{"formula": "substitutional nitrogen (N_O) near the interface in an amorphous Al2O3-on-InGa3Zn2O8 stack, both layers amorphous", "case": "0.2 Å from interface 1 in a-InGa3Zn2O8, coordinated by 1 Al, 1 Ga and 1 Zn", "xc": "HISS", "remark": "one site in one model; a metastable level in HSE06; not converged with the cell's size; the same calculation in HSE06 missed its lab check", "+1/0 trap level above the valence band edge of amorphous InGa3Zn2O8 [eV]": 2.67}